With r2SCAN+U+rVV10, we obtain for rhombohedral Na$_{3}$Tl$_{3}$MnBr$_{8}$ (R$\bar{3}$m, No. 166) a magnetization M of 0.00 μB/atom.
With r2SCAN+rVV10, we obtain for C9H11NOS (P-1) a mean atoms-in-molecules (AIM) basin volume for C of 9.7 Å³, a mean atoms-in-molecules (AIM) basin volume for H of 6.2 Å³, a mean atoms-in-molecules (AIM) basin volume for O of 12.7 Å³, a mean atoms-in-molecules (AIM) basin volume for N of 13.0 Å³ and a mean atoms-in-molecules (AIM) basin volume for S of 31.6 Å³.
Calculations on orthorhombic Rb$_{2}$NaGeBr$_{5}$ (Cmc2$_{1}$, No. 36) with r2SCAN+rVV10 yield a m$_{e}$*[001] of 0.56 m_0 and an effective electron mass in the a direction of 0.68 m_0.
With r2SCAN+rVV10, we obtain for triclinic PuHCl$_{3}$ (P$\bar{1}$, No. 2) a ΔE$_{hull}$ of 56 meV/atom, an energy of cohesion of 3.95 eV per atom, a D$_{calc}$ of 5.03 g/cm^3 and a ΔE$_{f}$ with SOC of -1.933 eV per atom.
With DFT-r2SCAN, we obtain for hexagonal ScTiNi$_{4}$Ga$_{2}$ (P$\bar{6}$m2, No. 187) a DOS at the Fermi level of 0.73 per eV per atom.
Calculations on monoclinic La$_{4}$PdN (C2/c, No. 15) with DFT-r2SCAN yield an ε′(633 nm) of -5.3 and an imaginary part of the dielectric function at 633 nm of 14.
Calculations on monoclinic TbHo$_{2}$TmN$_{4}$ (P2/m, No. 10) with DFT-r2SCAN yield an electron mass parallel to the b-axis of 0.18 m_0, an electron effective mass along an axis tilted 2 degrees from [10$\bar{1}$] of 0.19 m_0 and an electron effective mass along an axis tilted 2 degrees from [101] of 0.20 m_0.
With r2SCAN+U, we obtain for monoclinic U$_{2}$Cm$_{3}$O$_{10}$ (Cm, No. 8) an electron DOS effective mass of 5.0 m_0, an effective conduction band density of states (300 K) of 2.8e+20 cm^-3, a gap to the next-higher conduction band in the same spin channel of 0.07 eV, a ΔE from CBM to opposite-spin CBM of 0.12 eV, a hole mass of 2.7 m_0 and an effective hole mass for density of states calculations of 1.7 m_0.
Calculations on trigonal RbLiPdCl$_{6}$ (P312, No. 149) with r2SCAN+rVV10 yield an electron DOS effective mass of 14 m_0, an effective conduction band density of states (300 K) of 1.4e+21 cm^-3, an E$_{CB2}$ − E$_{CB1}$ of 0.01 eV, a hole mass of 7.9 m_0, an effective hole mass for density of states calculations of 11 m_0 and an effective density of states for holes at T = 300 K of 8.9e+20 cm^-3.
With DFT-HSE06, we obtain for monoclinic MnPdAsO$_{6}$ (C2/c, No. 15) a calculated energy gap of 1.56 eV.
Calculations on Hf4TaRu5 (P4/mmm) with DFT-r2SCAN yield a product of resistivity and electron mean free path along the least favourable axis of 31.9 ×10⁻¹⁶ Ω m².
With r2SCAN+rVV10, we obtain for triclinic C$_{11}$H$_{7}$ClN$_{4}$O (P$\bar{1}$, No. 2) a stiffness coefficient c$_{45}$ of 4.4 GPa, a stiffness coefficient c$_{46}$ of 0.9 GPa and a stiffness coefficient c$_{56}$ of -1.3 GPa.
Calculations on Sr5SnS6 (C2/m) with DFT-HSE06 yield a calculated energy gap of 2.79 eV.
Calculations on monoclinic Mn$_{2}$ZrF$_{8}$ (C2/m, No. 12) with r2SCAN+U yield an electron DOS effective mass of 6.2 m_0, an effective conduction band density of states (300 K) of 3.9e+20 cm^-3, a gap to the next-higher conduction band in the same spin channel of 0.01 eV, a hole mass of 39 m_0, an effective hole mass for density of states calculations of 18 m_0 and an effective density of states for holes at T = 300 K of 2e+21 cm^-3.
Calculations on orthorhombic Au$_{5}$Zn (Cmmm, No. 65) with DFT-r2SCAN yield a CIE L* of 87, a CIE a* of 6, a CIELAB b* of 22 and a C* (CIELAB color) of 23.
With DFT-r2SCAN, we obtain for tetragonal La$_{2}$Rh$_{3}$AuGe$_{4}$ (P$\bar{4}$m2, No. 115) a Fermi-level DOS including spin-orbit effects of 0.61 per eV per atom.
With DFT-HSE06, we obtain for triclinic C$_{28}$H$_{22}$Cd$_{3}$O$_{20}$P$_{4}$ (P$\bar{1}$, No. 2) a calculated direct gap E$_{g}$^dir of 4.49 eV and a calculated SOC-corrected band gap of 4.49 eV.
With r2SCAN+rVV10, we obtain for tetragonal CaCuBi$_{2}$ (P4/nmm, No. 129) a volume-specific absorption cross-section σ$_{abs}$/V of a small sphere in H₂O (400–700 nm) of 20 μm²/μm³ and a volume-specific absorption cross-section σ$_{abs}$/V of a small sphere in H₂O (700–1350 nm) of 6.1 μm²/μm³.
With r2SCAN+U, we obtain for triclinic Ni$_{2}$CoMn$_{3}$(PO$_{4}$)$_{6}$ (P1, No. 1) a Co local moment of -3.04 Bohr magnetons.
Calculations on ScTiSb (P4/nmm) with DFT-r2SCAN (remark: metallic, and in good metals electrons carry most of the heat) yield a B/G of 1.97, a longitudinal wave speed c$_{L}$ of 5.30 km s⁻¹, a transverse speed of sound of 2.92 km s⁻¹, an average sound velocity of 3.25 km s⁻¹, a Debye temperature (Θ$_{D}$) of 351 K and a minimum lattice contribution to the thermal conductivity of 0.81 W m-1 K-1.
With DFT-r2SCAN, we obtain for tetragonal HfNb (P4/nmm, No. 129) an ε′(633 nm) of -7.9 and an imaginary part of the dielectric function at 633 nm of 17.
With DFT-r2SCAN, we obtain for tetragonal HfCoRh$_{2}$ (P4/mmm, No. 123) an avg. Bader charge (Hf) of 1.72 e, an avg. Bader charge (Co) of 0.10 e and an avg. Bader charge (Rh) of -0.91 e.
With r2SCAN+U, we obtain for orthorhombic GaVO$_{3}$ (Pnma, No. 62) an average electron effective mass of 2.00 m_0.
Calculations on triclinic Na$_{2}$Mg(SO$_{3}$)$_{2}$·2H$_{2}$O (P$\bar{1}$, No. 2) with r2SCAN+rVV10 shifted to the HSE06 gap yield a direct optical absorption onset E$_{onset}$ at 1 μm⁻¹ of 6.67 eV, a calculated optical absorption onset relative to E$_{g}$ of 0.03 eV, a direct optical absorption onset E$_{onset}$ at 10 μm⁻¹ of 6.97 eV, a direct absorption coefficient at 589 nm of 0.00 per μm and a limiting efficiency of a 0.5-micrometre-thick solar cell based on the direct absorption spectrum of 0.0 %.